Simulation summary

rhombohedral AuAg3 [R-3m, no. 166], (11-20) facet, 8.6 Å thick layer / DFT (LDA) / work function 4.53 eV
CoCu2 [I4/mmm], (001) surface, 11.0 Å film / DFT-PBEsol / net magnetic moment 0.55 μB/atom
monoclinic HfZr2Ti3H6 [Pm, no. 6] / vdW-DF-cx / density of states within about 0.4 eV of the Fermi level 0.598 states/eV per atom / energy of mixing from ZrTiH2 and HfTiH2 in the Pm structure 1.550 meV/atom
rhombohedral Bi2Se3 [R-3m, no. 166] / HSE03 / theoretical band gap 0.46 eV; vs expt.: band gap 0.28 eV (tetradymite type)
orthorhombic InTe [Pnnm, no. 58] / PBEsol+D3(BJ) (remark: doubtful: it includes the strain energy of another functional's geometry) / formation energy -0.16 eV/atom; vs expt.: InTe (I4/mcm): formation enthalpy -17.2 kcal/mol (298 K)
monoclinic NaOH, (010) facet, 8.4 Å thick layer / SevenNet-l3i5 (machine-learned potential) (remark: doubtful) / surface energy 0.40 J/m2
monoclinic Sn3S5Se [Cm, no. 8], As_S (site 5 of 5), with 20% arsenic / r2SCAN+D3(BJ) / theoretical gap between filled and empty levels 0.000 eV
orthorhombic Pb2ZrTiO6 [Amm2, no. 38] / SevenNet-l3i5 (machine-learned potential) / volume 14.5 Å³/atom
monoclinic TiTaAl4 [P2/m, no. 10], (100) facet, 6.0 Å thick layer / DFT (LDA) / work function 4.41 eV
monoclinic NaAg4Br5 [C2/m, no. 12], (100) facet, 17.9 Å thick layer / DFT (LDA) (remark: doubtful: it includes the strain energy of another functional's geometry) / surface energy 0.34 J/m2
monoclinic HfTiN2 [C2/m, no. 12], (010) facet, 6.1 Å thick layer / PET-MAD-S 1.6 (machine-learned potential) / surface energy 3.02 J/m2
vacancy-ordered double perovskite Rb2WCl6 [Fm-3m], neutral Rb vacancy, 36-atom cell, from the pure elements / SevenNet-0 (machine-learned potential) / formation energy 2.97 eV